Relaxed structures from a DFT study of the As vacancy at the Ga core of the perfect 60° dislocation in GaAs (F-43m)

They can include metastable forms and reference structures, such as a clean host or a free molecule. Learned potentials proposed many of the starting structures, and made any amorphous part.

The defect in the dipole's cell (As287Ga288, charge +1), relaxed in r2SCAN:
575
Lattice="18.9511 -19.7375 -0.8986 22.6495 19.7375 0.508 0 0 16.0337" pbc="T T T"
As 24.873 -0.389 -0.201
Ga 27.106 0.542 -0.195
As 23.04 -3.683 0.015
Ga 18.339 -2.877 -0.006
Ga 25.352 -2.828 0.026
Ga 23.195 -6.151 0.141
As 16.097 -3.754 0.078
As 20.627 -16.862 0.203
Ga 23.011 -16.024 0.2
As 23.185 -13.556 0.231
As 25.608 -10.267 0.23
Ga 20.931 -9.444 0.217
As 20.885 -6.98 0.159
As 27.962 -6.905 0.21
Ga 16.264 -6.199 0.216
As 30.339 -3.413 0.192
Ga 16.077 -16.042 0.259
As 16.264 -13.585 0.316
Ga 25.551 -12.759 0.25
Ga 18.57 -12.743 0.256
As 18.625 -10.283 0.26
Ga 27.955 -9.426 0.275
Ga 30.301 -5.97 0.279
Ga 14.047 -9.502 0.374
As 14.005 -7.072 0.379
Ga 11.644 -3.014 0.404
As 11.135 -0.641 0.379
As 11.759 -10.325 0.497
Ga 32.86 -2.715 0.484
Ga 9.476 -6.371 0.613
As 7.164 -7.056 0.722
As 9.471 -3.988 0.743
As 40.409 -0.437 0.656
As 33.417 -0.288 0.739
Ga 35.835 0.441 0.691
Ga 31.663 3.869 0.741
As 36.408 2.868 0.831
Ga 5.171 -2.858 0.873
Ga 34.393 6.993 0.933
Ga 1.181 0.437 1.04
As 32.083 6.273 1.015
As 5.702 -0.44 1.067
Ga 8.128 0.335 1.065
As 8.817 2.747 1.136
Ga 27.62 7.011 1.249
Ga 29.819 10.273 1.159
Ga 11.358 3.457 1.271
As 11.316 6.007 1.255
Ga 13.655 6.928 1.336
As 13.659 9.449 1.282
As 27.544 9.446 1.269
Ga 25.339 13.576 1.341
As 18.415 6.151 1.424
As 25.344 6.173 1.384
Ga 20.725 6.977 1.424
As 20.676 9.441 1.387
Ga 16.005 10.275 1.356
Ga 22.983 10.274 1.363
As 23.033 12.733 1.382
As 16.064 12.764 1.356
Ga 18.424 13.558 1.396
As 25.507 16.032 1.417
As 14.448 -0.538 1.549
As 16.266 2.837 1.477
As 23.274 2.864 1.541
Ga 18.576 3.685 1.516
Ga 25.538 3.725 1.485
As 18.616 16.023 1.452
Ga 20.988 16.86 1.459
Ga 16.682 0.388 1.676
As 21.375 -0.433 1.763
As 28.4 -0.18 1.815
Ga 23.64 0.421 1.756
As 19.524 -3.71 2.02
Ga 21.806 -2.875 1.987
As 26.652 -3.583 2.069
Ga 14.93 -2.925 2.063
Ga 29.002 -2.634 2.121
As 17.169 -16.887 2.244
Ga 19.511 -16.025 2.211
Ga 22.036 -12.727 2.234
As 22.099 -10.258 2.224
Ga 24.433 -9.431 2.222
As 17.423 -7.009 2.22
As 24.41 -6.948 2.16
Ga 19.704 -6.166 2.153
Ga 26.741 -6.081 2.186
As 19.703 -13.564 2.253
Ga 15.166 -12.726 2.326
As 29.12 -10.311 2.297
Ga 17.48 -9.458 2.266
As 31.477 -6.877 2.31
Ga 30.028 1.635 2.252
As 15.194 -10.292 2.364
Ga 12.865 -6.275 2.399
As 12.745 -3.86 2.387
Ga 10.623 -9.547 2.525
Ga 33.853 -6.109 2.452
As 34.002 -3.624 2.495
As 10.608 -7.143 2.589
Ga 36.434 -2.86 2.558
Ga 6.077 -6.212 2.749
As 36.933 -0.426 2.671
Ga 39.318 0.415 2.663
Ga 32.349 0.844 2.682
Ga 8.462 -3.092 2.788
As 32.95 3.197 2.79
Ga 35.293 3.832 2.778
As 6.161 -3.781 2.854
As 35.52 6.234 2.925
As 2.262 -0.419 3.038
Ga 30.979 7.054 3.049
As 9.044 -0.724 3.091
Ga 4.64 0.436 3.068
As 5.195 2.864 3.1
Ga 7.647 3.625 3.134
As 30.954 9.466 3.132
Ga 28.829 3.614 3.168
As 7.758 6.117 3.16
As 28.758 6.094 3.189
Ga 10.14 6.897 3.237
As 12.673 2.709 3.316
Ga 12.49 10.329 3.264
Ga 26.413 10.277 3.279
As 26.435 12.72 3.327
Ga 13.149 0.24 3.433
Ga 14.997 3.639 3.436
As 14.884 6.124 3.365
As 21.897 6.154 3.435
Ga 17.214 6.965 3.413
Ga 24.182 6.993 3.381
As 17.184 9.444 3.37
As 24.124 9.446 3.359
Ga 19.514 10.261 3.389
As 19.575 12.728 3.398
Ga 21.904 13.56 3.393
Ga 24.432 16.882 3.434
As 19.792 2.859 3.545
As 26.567 2.905 3.547
Ga 22.079 3.697 3.526
As 22.098 16.02 3.454
As 17.905 -0.44 3.727
Ga 20.172 0.41 3.729
Ga 27.021 0.488 3.726
As 24.809 -0.447 3.807
As 23.018 -3.711 4.021
Ga 18.34 -2.876 4.001
Ga 25.328 -2.869 4.029
Ga 23.184 -6.171 4.147
As 16.097 -3.749 4.087
As 20.628 -16.864 4.205
Ga 16.033 -16.043 4.228
Ga 23.011 -16.024 4.205
As 23.185 -13.556 4.237
As 25.609 -10.266 4.236
Ga 20.924 -9.454 4.224
As 20.875 -6.992 4.165
As 27.963 -6.904 4.214
Ga 16.268 -6.192 4.223
As 30.339 -3.41 4.196
As 16.254 -13.588 4.316
Ga 25.551 -12.759 4.256
Ga 18.563 -12.748 4.26
As 18.618 -10.289 4.266
Ga 27.956 -9.426 4.278
Ga 30.302 -5.968 4.278
Ga 14.062 -9.484 4.383
As 14.01 -7.06 4.389
Ga 11.644 -3.02 4.41
As 11.135 -0.647 4.386
As 11.777 -10.292 4.513
Ga 32.854 -2.691 4.477
Ga 9.474 -6.379 4.618
As 33.383 -0.244 4.642
As 7.163 -7.071 4.724
As 9.47 -3.994 4.749
As 40.41 -0.438 4.656
Ga 35.814 0.459 4.652
As 36.34 2.89 4.762
Ga 5.171 -2.858 4.881
Ga 1.181 0.434 5.044
Ga 32.078 3.957 4.966
Ga 34.421 7.039 4.956
As 5.703 -0.44 5.075
Ga 8.128 0.336 5.073
As 8.819 2.747 5.145
As 32.112 6.348 5.059
Ga 27.605 6.974 5.202
As 27.541 9.42 5.248
Ga 29.816 10.253 5.156
As 29.849 3.123 5.314
Ga 11.362 3.458 5.28
As 11.318 6.007 5.264
Ga 13.657 6.927 5.345
As 13.661 9.449 5.289
Ga 25.339 13.576 5.344
As 18.415 6.151 5.433
As 25.322 6.176 5.392
Ga 20.725 6.975 5.433
As 20.677 9.439 5.395
Ga 16.006 10.274 5.364
Ga 22.983 10.272 5.367
As 23.033 12.732 5.389
As 16.065 12.764 5.359
Ga 18.425 13.557 5.403
As 25.507 16.032 5.424
As 16.265 2.837 5.486
Ga 18.574 3.685 5.524
Ga 25.433 3.736 5.516
As 18.617 16.024 5.455
Ga 20.989 16.859 5.465
As 14.448 -0.535 5.558
As 23.201 2.851 5.574
Ga 16.683 0.389 5.685
As 21.363 -0.442 5.777
As 28.261 -0.358 5.804
Ga 23.626 0.413 5.77
As 19.518 -3.715 6.028
Ga 21.801 -2.884 5.995
As 26.607 -3.656 6.077
Ga 14.932 -2.921 6.072
Ga 28.952 -2.754 6.137
As 17.148 -16.88 6.221
Ga 19.497 -16.028 6.203
Ga 22.03 -12.736 6.24
As 22.09 -10.269 6.231
Ga 24.423 -9.452 6.231
As 17.42 -7.012 6.228
As 24.39 -6.976 6.168
Ga 19.702 -6.171 6.161
Ga 26.719 -6.133 6.197
Ga 30.246 0.906 6.153
As 19.697 -13.568 6.258
Ga 15.169 -12.734 6.336
As 29.12 -10.31 6.303
Ga 17.481 -9.462 6.275
As 31.477 -6.876 6.313
As 15.196 -10.297 6.373
Ga 12.872 -6.264 6.41
Ga 33.853 -6.104 6.45
As 12.747 -3.851 6.398
Ga 10.637 -9.522 6.54
As 34.007 -3.614 6.483
As 10.614 -7.123 6.601
Ga 36.438 -2.851 6.557
As 36.923 -0.413 6.642
Ga 39.311 0.42 6.654
Ga 6.079 -6.219 6.751
Ga 8.463 -3.093 6.794
Ga 32.56 0.708 6.782
Ga 35.432 3.784 6.838
As 6.162 -3.785 6.859
As 33.149 3.074 6.933
As 35.529 6.207 6.936
As 2.261 -0.42 7.044
As 9.045 -0.724 7.098
Ga 4.638 0.437 7.074
As 5.192 2.865 7.107
Ga 7.646 3.625 7.141
Ga 30.996 7.11 7.09
As 30.964 9.512 7.15
As 7.757 6.117 7.167
Ga 10.139 6.897 7.245
As 12.678 2.712 7.326
Ga 28.738 3.918 7.305
As 28.713 6.317 7.259
Ga 12.49 10.329 7.27
Ga 26.413 10.268 7.269
As 26.436 12.714 7.325
Ga 13.152 0.244 7.443
As 14.887 6.126 7.376
As 21.894 6.154 7.448
Ga 17.218 6.964 7.424
Ga 24.177 7 7.397
As 17.187 9.443 7.378
As 24.121 9.449 7.368
Ga 19.518 10.259 7.399
As 19.576 12.728 7.406
Ga 21.905 13.559 7.401
Ga 24.432 16.88 7.441
As 26.585 2.905 7.524
Ga 15.005 3.641 7.45
As 22.097 16.02 7.461
As 19.769 2.855 7.567
Ga 22.043 3.697 7.558
As 17.9 -0.442 7.739
Ga 20.166 0.406 7.742
As 24.823 -0.437 7.816
Ga 27.049 0.486 7.768
As 23.016 -3.708 8.031
Ga 18.339 -2.877 8.011
Ga 25.327 -2.873 8.038
As 16.096 -3.749 8.096
As 20.615 -16.862 8.206
Ga 23.003 -16.026 8.21
As 23.181 -13.559 8.245
As 25.606 -10.273 8.246
Ga 20.927 -9.453 8.233
As 20.874 -6.991 8.175
As 27.96 -6.919 8.225
Ga 16.27 -6.192 8.232
Ga 23.184 -6.172 8.156
As 30.338 -3.434 8.208
Ga 16.108 -16.041 8.257
As 16.269 -13.585 8.328
Ga 25.549 -12.764 8.265
Ga 18.572 -12.744 8.27
As 18.622 -10.286 8.275
Ga 27.954 -9.436 8.289
Ga 30.303 -5.987 8.291
Ga 14.069 -9.483 8.392
As 14.012 -7.058 8.398
Ga 11.646 -3.012 8.421
As 11.135 -0.639 8.396
As 11.785 -10.292 8.521
Ga 32.88 -2.746 8.496
Ga 9.477 -6.366 8.631
As 7.166 -7.051 8.738
As 40.402 -0.431 8.654
As 33.518 -0.332 8.729
Ga 35.911 0.435 8.688
As 9.472 -3.984 8.76
As 36.452 2.862 8.818
Ga 5.17 -2.858 8.885
Ga 1.176 0.436 9.047
Ga 32.14 3.96 8.979
Ga 34.442 7.038 8.961
As 5.7 -0.439 9.081
Ga 8.126 0.336 9.079
As 32.132 6.349 9.069
As 8.817 2.747 9.152
As 29.908 3.118 9.248
Ga 29.821 10.277 9.177
Ga 11.36 3.459 9.288
As 11.317 6.008 9.271
Ga 27.564 7.085 9.275
As 13.66 9.45 9.296
As 27.526 9.5 9.284
As 18.42 6.152 9.448
As 25.322 6.181 9.406
Ga 13.656 6.928 9.353
As 20.681 9.44 9.408
Ga 16.006 10.277 9.368
Ga 22.988 10.272 9.384
As 23.034 12.732 9.4
As 16.064 12.767 9.362
Ga 18.424 13.562 9.407
Ga 25.342 13.568 9.35
As 25.508 16.027 9.431
As 16.274 2.841 9.506
Ga 25.456 3.734 9.523
Ga 20.731 6.975 9.45
As 18.617 16.03 9.457
Ga 20.989 16.864 9.47
As 14.451 -0.532 9.568
As 23.219 2.855 9.582
Ga 18.586 3.687 9.556
Ga 16.686 0.392 9.699
As 21.368 -0.439 9.786
As 28.274 -0.361 9.825
Ga 23.632 0.413 9.782
As 19.519 -3.712 10.038
Ga 21.802 -2.881 10.006
As 26.608 -3.656 10.086
Ga 14.934 -2.918 10.082
Ga 28.957 -2.769 10.145
Ga 30.275 0.893 10.102
Ga 19.518 -16.027 10.225
As 22.091 -10.267 10.241
Ga 24.423 -9.451 10.24
As 17.422 -7.01 10.238
As 24.39 -6.975 10.178
Ga 19.703 -6.169 10.171
Ga 26.72 -6.135 10.205
As 17.182 -16.885 10.258
As 19.703 -13.567 10.27
Ga 15.178 -12.732 10.347
Ga 22.033 -12.734 10.25
As 29.118 -10.316 10.314
Ga 17.485 -9.46 10.284
As 31.477 -6.887 10.327
As 15.201 -10.296 10.382
Ga 12.875 -6.261 10.419
As 12.749 -3.848 10.407
Ga 10.643 -9.52 10.547
Ga 33.857 -6.127 10.466
As 34.018 -3.646 10.508
As 10.618 -7.121 10.608
Ga 36.45 -2.867 10.573
As 36.971 -0.435 10.685
Ga 39.343 0.415 10.679
Ga 6.077 -6.202 10.762
Ga 8.462 -3.086 10.804
Ga 32.587 0.711 10.77
Ga 35.471 3.785 10.845
As 6.16 -3.772 10.868
As 33.193 3.069 10.937
As 35.54 6.208 10.946
As 9.045 -0.719 11.108
As 2.254 -0.418 11.051
Ga 4.633 0.436 11.082
As 5.186 2.864 11.114
Ga 7.642 3.623 11.149
Ga 31.012 7.106 11.106
As 7.755 6.114 11.177
As 30.972 9.511 11.157
As 12.672 2.713 11.334
Ga 28.779 3.918 11.26
As 28.727 6.32 11.255
Ga 10.137 6.894 11.254
Ga 12.489 10.322 11.28
Ga 26.407 10.293 11.316
As 14.885 6.128 11.384
Ga 17.216 6.97 11.433
Ga 24.189 6.992 11.422
As 17.184 9.449 11.386
As 24.126 9.446 11.386
Ga 19.515 10.265 11.407
As 19.574 12.734 11.413
As 26.434 12.733 11.35
Ga 21.904 13.565 11.41
Ga 24.432 16.881 11.448
Ga 13.15 0.245 11.451
As 26.628 2.911 11.529
Ga 14.997 3.642 11.458
As 21.906 6.154 11.467
As 22.095 16.026 11.469
As 19.822 2.867 11.592
Ga 22.12 3.7 11.604
As 17.912 -0.435 11.749
As 24.831 -0.43 11.824
Ga 20.18 0.415 11.757
Ga 27.06 0.488 11.79
As 23.02 -3.703 12.041
Ga 18.344 -2.871 12.021
Ga 25.331 -2.867 12.049
As 16.102 -3.746 12.105
As 20.626 -16.863 12.227
Ga 23.009 -16.026 12.225
Ga 20.927 -9.451 12.243
As 20.876 -6.988 12.184
As 27.96 -6.917 12.235
Ga 16.273 -6.189 12.241
Ga 23.185 -6.168 12.166
As 30.341 -3.435 12.217
Ga 16.101 -16.042 12.277
As 16.269 -13.586 12.341
As 23.183 -13.558 12.256
Ga 25.55 -12.763 12.275
Ga 18.573 -12.744 12.281
As 18.622 -10.285 12.286
As 25.606 -10.271 12.255
Ga 27.954 -9.434 12.298
Ga 30.304 -5.988 12.3
Ga 14.07 -9.482 12.4
As 14.016 -7.057 12.406
Ga 11.646 -3.01 12.429
As 11.135 -0.637 12.405
As 11.788 -10.293 12.527
Ga 32.882 -2.749 12.504
Ga 9.479 -6.365 12.638
As 7.165 -7.042 12.742
As 40.41 -0.434 12.685
As 33.515 -0.337 12.729
Ga 35.909 0.434 12.699
As 9.473 -3.983 12.767
As 36.441 2.862 12.846
Ga 5.17 -2.855 12.898
Ga 32.166 3.929 12.968
Ga 34.432 7.035 12.967
As 5.698 -0.437 13.091
Ga 8.125 0.336 13.089
Ga 1.182 0.435 13.066
As 32.131 6.333 13.084
As 8.814 2.748 13.161
As 29.927 3.126 13.218
Ga 29.82 10.289 13.176
Ga 11.357 3.458 13.297
As 11.315 6.008 13.281
Ga 27.604 7.041 13.301
As 13.659 9.45 13.308
As 27.544 9.471 13.303
As 25.353 6.175 13.427
Ga 13.654 6.929 13.362
As 20.677 9.444 13.414
Ga 16.006 10.274 13.382
Ga 22.983 10.277 13.391
As 23.032 12.736 13.407
As 16.065 12.762 13.381
Ga 18.425 13.558 13.421
Ga 25.338 13.58 13.369
As 25.505 16.036 13.443
As 16.268 2.841 13.506
Ga 18.577 3.688 13.549
As 18.417 6.154 13.453
Ga 20.728 6.98 13.458
As 18.619 16.025 13.478
Ga 20.991 16.863 13.484
As 14.45 -0.532 13.574
As 23.357 2.884 13.632
Ga 25.651 3.741 13.622
Ga 16.684 0.393 13.704
As 21.391 -0.421 13.796
As 28.268 -0.353 13.84
Ga 23.659 0.434 13.8
As 19.529 -3.704 14.047
Ga 21.812 -2.866 14.017
Ga 30.281 0.894 14.027
As 26.612 -3.648 14.096
Ga 14.935 -2.918 14.089
Ga 28.957 -2.754 14.149
Ga 19.512 -16.027 14.239
Ga 24.424 -9.447 14.249
As 17.425 -7.009 14.247
As 24.393 -6.97 14.187
Ga 19.706 -6.162 14.181
Ga 26.721 -6.126 14.214
As 17.171 -16.885 14.278
As 19.702 -13.567 14.28
Ga 22.034 -12.733 14.26
As 22.093 -10.265 14.25
As 29.119 -10.311 14.324
Ga 17.482 -9.459 14.295
As 31.476 -6.877 14.34
Ga 15.171 -12.734 14.357
As 15.197 -10.298 14.392
Ga 12.877 -6.258 14.426
As 12.75 -3.846 14.414
Ga 33.855 -6.115 14.48
As 34.011 -3.63 14.529
Ga 10.649 -9.511 14.55
As 10.621 -7.115 14.616
Ga 36.441 -2.859 14.587
As 36.938 -0.424 14.716
Ga 39.321 0.417 14.698
Ga 6.077 -6.211 14.774
Ga 8.462 -3.09 14.813
Ga 32.568 0.712 14.758
As 6.161 -3.778 14.878
Ga 35.433 3.785 14.87
As 33.153 3.062 14.966
As 35.532 6.205 14.95
As 9.044 -0.722 15.116
As 2.261 -0.417 15.066
Ga 4.639 0.437 15.095
As 5.192 2.865 15.127
Ga 30.999 7.163 15.103
Ga 7.645 3.625 15.16
As 7.757 6.117 15.186
As 30.975 9.551 15.157
As 12.672 2.711 15.341
As 28.778 6.244 15.27
Ga 10.138 6.897 15.264
Ga 12.489 10.328 15.291
Ga 26.413 10.28 15.32
As 14.884 6.126 15.391
Ga 17.214 6.967 15.439
Ga 24.189 6.997 15.424
As 17.184 9.445 15.396
As 24.124 9.449 15.388
Ga 19.514 10.263 15.416
As 19.574 12.73 15.425
As 26.435 12.723 15.357
Ga 21.903 13.562 15.42
Ga 13.149 0.242 15.458
Ga 14.997 3.64 15.463
Ga 29.328 3.85 15.55
As 21.903 6.155 15.465
As 22.097 16.022 15.481
Ga 24.431 16.884 15.462
As 19.798 2.861 15.575
As 26.961 2.988 15.645
Ga 22.085 3.696 15.568
As 17.906 -0.44 15.753
Ga 20.173 0.412 15.756
